First-principles data

Task: estimate the r2SCAN result for Rb<sub>3</sub>Tl<sub>3</sub>GeO<sub>8</sub> (R-3m, no. 166).
Answer: formation energy -1.2 eV per atom

Q: What does r2SCAN give for Y<sub>2</sub>Cu<sub>7</sub>In<sub>3</sub> (P2/m, no. 10)?
A: The colour CIELAB (L*) is 74, the colour CIELAB (a*) is 9, the colour CIELAB (b*) is -1 and the colour CIELAB (C*) is 9.

Q: What does r2SCAN+rVV10 give for Cs2ZnP2Se6 (P-1)?
A: The nearest neighbours (P–Se) is 2.14 Å, the nearest neighbours (Zn–Se) is 2.46 Å and the nearest neighbours (Cs–Se) is 3.59 Å.

Q: What does r2SCAN+rVV10 give for KNd<sub>3</sub>Te<sub>8</sub> (P2<sub>1</sub>/c, no. 14)?
A: The electron mass (along b) is 0.32 m_e, the electron mass (along c) is 0.35 m_e and the electron mass (normal to the bc plane) is 4.3 m_e.

Task: estimate the r2SCAN result for AgZn<sub>4</sub>Al<sub>2</sub> (R-3m, no. 166).
Answer: plasma frequency 8.47 eV, rms Fermi velocity 12.2 ×10⁵ m/s, resistivity times mean free path 8.83 ×10⁻¹⁶ Ω m², lowest plasma frequency 8.11 eV, highest plasma frequency 9.16 eV and resistivity times mean free path along best axis 8.72 ×10⁻¹⁶ Ω m²

Q: What does r2SCAN give for LaScSi (I4/mmm, no. 139)?
A: The quadrupole coupling size (Sc) is 10.3 MHz, the highest NQR line (Sc) is 2.20 MHz, the field gradient Vzz (Si) is -0.18 ×10²¹ V/m² and the field gradient's asymmetry (Si) is 0.00.

Task: estimate the r2SCAN+U result for Li<sub>4</sub>MnCr<sub>3</sub>(PO<sub>4</sub>)<sub>4</sub> (Pm, no. 6).
Answer: electrons per atom (filled shells, Mn 3d) 5.2, band centre from the valence band top (filled shells, Mn 3d) -3.84 eV, electrons per atom (filled shells, Cr 3d) 4.4, band centre from the valence band top (filled shells, Cr 3d) -1.85 eV, electrons per atom (filled shells, P 3p) 1.1 and band centre from the valence band top (filled shells, P 3p) -8.15 eV

Q: What does r2SCAN give for Ni<sub>8</sub>Al<sub>2</sub>Si (C2/m, no. 12)?
A: The electrons per atom (filled shells, Ni 3d) is 8.9, the band centre from the Fermi level (filled shells, Ni 3d) is -2.02 eV, the electrons per atom (filled shells, Al 3p) is 2.5, the band centre from the Fermi level (filled shells, Al 3p) is -4.35 eV, the electrons per atom (filled shells, Si 3p) is 3.1 and the band centre from the Fermi level (filled shells, Si 3p) is -4.91 eV.

Q: What does r2SCAN give for rhombohedral Al7 Au3 Tb1 (R-3c, rhombohedral)?
A: The states at Fermi level with spin-orbit coupling is 0.18 per eV per atom.

Task: estimate the r2SCAN+rVV10 result for InHf<sub>4</sub>Te<sub>8</sub> (R-3m, no. 166).
Answer: interband ε2 (3 eV) 5.6 and interband ε2 (5 eV) 10

Task: estimate the r2SCAN result for ordered NiPdSn<sub>0.5</sub>Si<sub>0.5</sub> (P4mm, no. 99).
Answer: permittivity at 633 nm (ε1) -2.1 and permittivity at 633 nm (ε2) 18

Task: estimate the r2SCAN result for the 155Gd Mössbauer spectrum of GdIrGe (Pnma).
Answer: isomer shift against a source in SmPd3 (Gd) 0.40 mm/s, quadrupole coupling (Gd) -2.58 mm/s, field gradient Vzz (Gd) -5.86 ×10²¹ V/m² and field gradient's asymmetry (Gd) 0.94

Task: estimate the r2SCAN result for monoclinic Er1 Li3 Se6 Tb2 (C2/m, monoclinic).
Answer: mean Bader basin volume (Li) 4.1 Å³, mean Bader basin volume (Tb) 16.6 Å³, mean Bader basin volume (Er) 15.4 Å³ and mean Bader basin volume (Se) 36.1 Å³

Task: estimate the r2SCAN+rVV10 result for C<sub>3</sub>H<sub>12</sub>N<sub>12</sub>O<sub>2</sub> (P-1, no. 2).
Answer: electrons per atom (filled shells, N 2p) 3.3 and band centre from the valence band top (filled shells, N 2p) -4.66 eV

Q: What does r2SCAN give for VNi<sub>4</sub>Zn<sub>3</sub> (P4/mmm, no. 123)?
A: The plasma frequency is 4.94 eV, the rms Fermi velocity is 4.60 ×10⁵ m/s, the resistivity times mean free path is 10.2 ×10⁻¹⁶ Ω m², the lowest plasma frequency is 4.79 eV, the highest plasma frequency is 5.24 eV and the resistivity times mean free path along best axis is 10.1 ×10⁻¹⁶ Ω m².

Task: estimate the r2SCAN result for MnAu<sub>6</sub>Zn<sub>12</sub> (R-3, no. 148).
Answer: nearest neighbours (Au–Zn) 2.59 Å, nearest neighbours (Zn–Zn) 2.65 Å and nearest neighbours (Mn–Zn) 2.68 Å

Task: estimate the r2SCAN+rVV10 result for K3Ce3MnS8 (R-3m).
Answer: magnetisation 0.17 T and spin polarisation at Fermi level 100 %

Q: What does r2SCAN shifted to the HSE06 gap give for thallium zinc phosphate (P2<sub>1</sub>, no. 4)?
A: The refractive index at 589 nm (along b) is 1.83, the refractive index at 589 nm (nearly perpendicular to the bc plane) is 1.84 and the refractive index at 589 nm (at 3° from c) is 1.84.

Task: estimate the r2SCAN+rVV10 shifted to the HSE06 gap result for rhombohedral Rb3 Sc3 Se8 U1 (R-3m, rhombohedral).
Answer: calculated onset above band gap 0.04 eV, onset of direct absorption at 10 per μm 3.92 eV, direct absorption at 589 nm 0.54 per μm and efficiency of an ideal solar cell 0.5 μm thick by direct absorption 18.7 %

Q: What does r2SCAN+U give for Ni<sub>6</sub>OF<sub>11</sub> (Cm, no. 8)?
A: The bulk over shear modulus is 2.85, the longitudinal sound speed is 6.14 km/s, the transverse sound speed is 3.00 km/s, the mean sound speed is 3.37 km/s, the Debye temperature is 450 K and the minimum lattice thermal conductivity is 1.4 W/(m K).

Q: What does r2SCAN give for Ba<sub>3</sub>Ni<sub>4</sub>In<sub>4</sub> (I-43m, no. 217)?
A: The plasma frequency is 2.87 eV, the rms Fermi velocity is 3.38 ×10⁵ m/s and the resistivity times mean free path is 21.4 ×10⁻¹⁶ Ω m².

Q: What does r2SCAN give for Ca<sub>2</sub>NiH<sub>4</sub> (C2/c, no. 15)?
A: The r2SCAN gap without the coupling is 1.41 eV.

Q: What does r2SCAN give for Y4Au5In (P4/mmm)?
A: The electrons per atom (filled shells, In 5p) is 2.2 and the band centre from the Fermi level (filled shells, In 5p) is -3.27 eV.

Q: What does r2SCAN+U+rVV10 give for MnGa2Cl8 (C2/m)?
A: The Neel temperature is 1.4 K, the mean field temperature is 2.1 K, the Curie Weiss temperature is -2.1 K, the magnon bandwidth is 0.22 meV, the fastest magnon speed is 0.15 km/s and the slowest magnon speed is 0.08 km/s.